CoPdAuAgSn4 (space group Cm) was studied in PBEsol, where its average nearest-neighbor distance at the 8-coordinate Pd site equals 2.718 Å.
Within r2SCAN, Ti3Co2PdSi3 (space group Cm) is found to have an average nearest-neighbor distance at the 8-coordinate Pd site of 2.591 Å.